We ran LAK on r2SCAN geometries on an O atom (bonded to 3 In; 2.80 Å from the defect) at an O vacancy holding two H (charge 0; as two H on metals; the missing O was bonded to 1 In and 2 Ga; nearest metals Ga at 2.0 Å, Ga at 2.2 Å, In at 2.7 Å, In at 3.4 Å and In at 3.6 Å) in amorphous In-Ga-Zn oxide (In:Ga:Zn = 3:1:1) (remark: such values missed their lab check; a learned potential made the glass) and found that its nuclear quadrupole coupling constant C_Q of ¹⁷O is 3.96 MHz.
When Y-doped wurtzite Al0.67Sc0.33N with Y on 16.7% of cation sites ((0001) film with ε_xx = ε_yy = -1% in the film plane, one Al24Sc16Y8N48 SQS supercell, all dipoles reversed together via the layered hexagonal structure) is calculated with DFT-PBEsol, the spontaneous polarisation along c, taken as half the switched charge is 94.1 μC cm⁻².
We ran r2SCAN+rVV10//rev-vdW-DF2 on the reaction Mo((CH3)3CN)2Cl2* → Mo((CH3)3CN)2Cl* + Cl* on Mo(110) precovered with 9.1 NH per nm² (periodic surface cell of 1.75 square nanometres) (remark: the same calculation in rev-vdW-DF2 missed its lab check on clean surfaces' barriers; the layer has a lower arrangement that the search missed; the barrier may be far too high, as the path may not begin at the reactant's lowest pose; no saddle was found on the path; the clean surface's value is doubtful) and found that its shift in the gas-referenced energy maximum of the proposed path relative to the clean surface is 2.43 eV.
When the reaction Hf(MeCp)(CH3)* → Hf(MeCp)* + CH3* on Hf/N-terminated HfN(100) is calculated with optB88-vdW//rev-vdW-DF2 (remark: the same calculation in rev-vdW-DF2 missed its lab check), the forward barrier E_a,fwd, referenced to the adsorbed reactant is 1.18 eV.
We ran a mean-field microkinetic model on optB88-vdW//rev-vdW-DF2 (worse than guessing on published processes) on thermal ALD of Ru on Ru(10-15) from Ru(EtCp)(dmpd), then CH3OH (doses: 10 Pa for 2 s then 100 Pa for 10 s, with 5 s purges, dmpd: 2,4-dimethylpentadienyl) (remark: this model missed its lab check; every site acts as a step edge in the model; the precursor already loosens a ligand as it lands; the model has no sink for the precursor's carbon, so any that stays limits growth; no growth of Ru, with solid C favoured; that may be false, as this functional puts deposition too far uphill) and found that its net number of Ru atoms deposited per unit area per cycle at 100 °C is 0.00 atoms/nm², its net number of Ru atoms deposited per unit area per cycle at 200 °C is 0.00 atoms/nm², its net number of Ru atoms deposited per unit area per cycle at 300 °C is 0.00 atoms/nm² and its net number of Ru atoms deposited per unit area per cycle at 400 °C is 0.00 atoms/nm².
We ran harmonic transition-state theory on RPBE//rev-vdW-DF2 on the reaction CH3OH* → CH3O* + H* on Ir(111) precovered with 2.9 PF3 per nm² (1.03 nm² cell) and found that its 200 °C forward rate constant, log10(k/s⁻¹) is 2.6, its 300 °C forward rate constant, log10(k/s⁻¹) is 4.3, its 400 °C forward rate constant, log10(k/s⁻¹) is 5.5 and its base-10 logarithm of the per-site reverse rate constant in s⁻¹ at 300 °C and unit coverages is 7.3.
We ran ωB97M-V/SMD//B3LYP-D4 with no outer waters on [Hf(C3H4O3)(OH)4]²⁻(aq) (distorted octahedral, singlet, ligand bound by 1 alcohol O and 1 carboxyl O; ligand, in any protonation state: L-lactate) and found that its IAO partial charge of Hf is 1.63 e, its intrinsic atomic orbital charge on the L-lactate ligand is -1.32 e, its average OH ligand charge (IAO) is -0.58 e and its most positive H atomic charge (IAO) is 0.380 e.
When substitutional N on the O site in amorphous Ga-Zn-O (Ga:Zn = 5:1) (site average (11 sites), 3 Ga around the replaced O) is calculated with DFT-HSE06 (remark: a learned potential made the glass; not checked against measurements, and a related check on crystals missed; a single hole may be bound too weakly), the effective U of the defect is 0.04 eV.
We ran RPBE on the magnesium aluminum oxide MgAl2O4 in Fd-3m (spinel-type structure, tensile loading in the [111] direction, remaining stresses relaxed to zero) (remark: not checked against measurements) and found that its engineering tensile strain at peak stress is 17.5 %.
We ran DFT-r2SCAN on the (V_As–S_As) defect complex in CuAu-I ordered In0.5Ga0.5As in P-4m2 ((001) layers occupied alternately by In and Ga (in practice a mostly random solid solution), charge q = 0) (remark: such values missed their lab check; one k-point can split like atoms by about 0.3 eV) and found that its initial-state ΔE_B(As 3d), defective minus perfect crystal, for a single atom 2.9 Å from the defect centre (lower signed value of 2 site types there) is -0.12 eV, its initial-state As 3d core-level shift (CLS, binding-energy scale) from pristine bulk for one atom in the shell 2.9 Å from the defect center, higher in value of the shell's 2 site classes is 0.05 eV, its As 3d initial-state CLS (binding-energy scale, perfect-crystal reference) of one atom at a distance of 4.5 Å from the defect centre is 0.21 eV, its As 3d initial-state CLS (binding-energy scale, perfect-crystal reference) of one atom at a distance of 4.7 Å from the defect centre is -0.03 eV, its As 3d initial-state CLS (binding-energy scale, perfect-crystal reference) of one atom at a distance of 5.1 Å from the defect centre is -0.29 eV and its As 3d initial-state CLS (binding-energy scale, perfect-crystal reference) of one atom at a distance of 5.3 Å from the defect centre is 0.02 eV.
When the (N_i–Al_Ga) defect complex in hexagonal GaN (charge +2, C1 symmetry, local vibrational mode: the 2nd highest of 8) is calculated with RPBE at r2SCAN's lattice, the harmonic vibrational frequency (72-site supercell, single k-point) is 793 cm-1.
We ran DFT-PBEsol on vacancy-compensated Nd-doped Pca2₁ HfO2, Nd on 6.25% of cation sites and vacancies on 1.56% of O sites (biaxially strained (+2%) (111) film, single Hf30Nd2O63 SQS, coherent polarization reversal by exchange of the polar and nonpolar spacer layers) (remark: not checked against measurements; another path to the same state is lower) and found that its polarisation switching barrier is 64.0 meV per formula unit.
When the W_Ti defect in tetragonal O3SrTi (charge +1, spin 1/2, about C1 symmetry, nucleus: Ti with 6 O at 1.89 to 2.00 Å, 3.92 Å from the atom with the most spin) is calculated with r2SCAN on HSE06 geometries (remark: hardly checked against measurements for such a metal; much of the isotropic part may be the PAW potential's error; some of the distortion may be the host's own; the orbital term is left out, and may be large; in a test radical the isotropic part was over 25% off the all-electron value), the ⁴⁷Ti Fermi contact term a_iso is 2.36 MHz.
When an In atom (bonded to 5 O; to 6 O without the defect; 2.52 Å from the defect) at an O vacancy (charge +2; the missing O was bonded to 2 In and 1 Ga; nearest metals In at 2.5 Å, Ga at 2.6 Å, In at 2.6 Å, In at 3.2 Å and In at 3.5 Å) in amorphous In-Ga-Zn oxide (In:Ga:Zn = 4:1:1) is calculated with DFT-r2SCAN (remark: such values missed their lab check, which had only other elements; a learned potential made the glass), the ¹¹⁵In quadrupole coupling C_Q (eQV_zz/h) is 332 MHz and the quadrupolar asymmetry is 0.08.
We ran rev-vdW-DF2 on the reaction ZrCp2Cl2* + AlI2* → ZrCp2Cl* + AlClI2* on Al-terminated D023-ZrAl3(110) and found that its Zr-Cl bond length in the transition state (breaking bond) is 3.14 angstrom, its Cl-Al bond length in the transition state (forming bond) is 2.62 angstrom, its imaginary frequency of the transition state (magnitude, rigid slab) is 74 cm-1, its Q_ads^TS (Bader, net) is -1.26 e and its zero-point energy correction to the forward activation energy is 0.00 eV.
We ran DFT-HSE06 on the Tc_Zr defect in monoclinic O2Zr (charge +1, spin 1, about C1 symmetry, nucleus: Zr with 7 O at 2.04 to 2.28 Å, 3.43 Å from the atom with the most spin) (remark: not checked against measurements) and found that its ⁹¹Zr nuclear quadrupole coupling constant (NQCC) is -23.9 MHz and its η_EFG is 0.20.
We ran r2SCAN+rVV10 on the short-circuited Ru(0001)/Pca2_1-Hf0.5Zr0.5O2(111)/Ru(0001) heterostructure (6 cation planes thick, ordered alloy, hcp Ru strained to fit the film, abrupt single-domain model, polarization counted from cubic fluorite, with Ge in place of all the outermost cations at its top interface, polarized toward the top interface) (remark: not checked against measurements; the film became distorted at an interface) and found that its zero-field P_z of the mid-film structure (cubic fluorite reference) is 36.2 μC cm⁻², its electric flux density at the center of the film is 37.7 μC cm⁻², its through-thickness strain in the middle of the film relative to bulk strained to the same in-plane lattice is 0.0 % and its average out-of-plane polar cation–anion displacement in the bulk is 0.17 angstrom.
When one H2 molecule in GeO2 with an amorphous structure (static, min.-energy site, 1 cell, d(center–nearest atom) = 2.89 Å in pristine glass, min. contact d(H···O) = 2.75 Å) is calculated with r2SCAN+rVV10 (remark: a learned potential made the glass), the net charge of the molecule from Bader analysis is 0.01 e, the intramolecular bond distance is 0.748 angstrom, the displacement of the most displaced atom of the amorphous host is 0.07 angstrom and the strain energy E_strain of the host glass is 0.00 eV.
We ran r2SCAN + transition-state theory with a kT/h prefactor on an O vacancy near the interface of monoclinic HfO2(001) on amorphous SiO2 (2.2 Å into the amorphous SiO2 from interface 1, total charge 0, reaction: among the atoms of Si-Si + NH3, a step that breaks Si-Si and N-H and forms Hf-O, Hf-N, Hf-O, Si-O and Si-H) (remark: one path at one site in one model; a more direct path may be much lower; not checked against measurements) and found that its common logarithm of the forward rate coefficient in s⁻¹, with zero-point correction, at 125 °C is 5.2, its common logarithm of the forward rate coefficient in s⁻¹, with zero-point correction, at 400 °C is 8.6, its decadic logarithm of the ZPVE-corrected rate constant of the reverse reaction in s⁻¹ at 125 °C is -24.5 and its decadic logarithm of the ZPVE-corrected rate constant of the reverse reaction in s⁻¹ at 400 °C is -9.0.
When a Zn atom (with a share of the trapped electrons; neighbours O at 1.93, 2.03 and 2.35 Å; nearest metal Zn at 2.45 Å; 1.66 Å from the defect) at an O vacancy holding one H (charge -1; as H on metal; the missing O was bonded to 1 Ga and 3 Zn; nearest metals Zn at 1.7 Å, Ga at 1.9 Å, Zn at 1.9 Å, Zn at 2.0 Å and Zn at 3.5 Å) in amorphous Ga-Zn oxide (Ga:Zn = 1:2) is calculated with r2SCAN ΔSCF (remark: not checked against measurements; a learned potential made the glass; it may ionize in a larger cell; metals trap two of the electrons, and in HSE06 such forms are almost never as stable as charge +1; without the cell's charged background, about 0.2 eV higher per unit of positive charge), the Zn 2p BE shift vs. mean Zn BE of the defect-free film is -0.45 eV.
When the Au_i defect in Al7BN8 in Cm (atomically ordered alloy) is calculated with r2SCAN with HSE06 band edges (remark: a lower state may be missing; a charge may not be stable), the highest thermodynamically stable charge state is 2 e.
When the W_i defect in ordered Ga0.25Al0.75P in P-43m (atomically ordered alloy) is calculated with r2SCAN with HSE06 band edges (remark: a lower state may be missing; a further charge may be stable; a charge may not be stable), the highest thermodynamically stable charge state is 3 e.
We ran DFT-r2SCAN on the (O_i–C_i) defect complex in 4H-CSi (4H polytype, charge -2, C1 symmetry, atom: the defect's O, with 1 C and 3 Si as neighbours) and found that its single-atom spring constant k_max along the stiffest direction with all other atoms clamped is 35.8 eV/Å², its on-site IFC (intermediate axis, other atoms fixed) is 22.2 eV/Å² and its on-site force constant along the softest direction (all other atoms fixed) is 18.8 eV/Å².
We ran PBEsol on r2SCAN geometries on vacancy-mediated Pd diffusion in titanium aluminum nitride Ti2AlN in P63/mmc (replacing aluminum, with an aluminum-site vacancy as its partner) (remark: not checked against measurements; activation energies built on it missed their lab check) and found that its barrier to migration parallel to the (001) plane is 0.81 eV and its maximum saddle-point energy of the dopant-moving jumps, with the lowest dopant–vacancy pair as zero is 0.71 eV.